Computed values

A silver interstitial defect (Ag_i) in monoclinic HfO2 (N↑ − N↓ equivalent to 0 μB at q = +3 and 1 μB at q = +2) was studied in DD-r2SCAN (remark: such values missed their lab check), where its PL FWHM (0 K, electron capture, initial charge +3) equals 0.62 eV.